Ga3PAsSb [P3m1, trigonal], P3m1 ordering, 8% unlike pairs | r²SCAN-L (remark: doubtful: it includes the strain energy of another functional's geometry) | relative energy vs. the P3m1 ordering with 33% heteroatomic pairs -1.059 meV/atom
LiGeBiSe3 [Cm] | PBEsol | relative energy vs. the P3m1 ordering with 33% heteroatomic pairs 12.15 meV/atom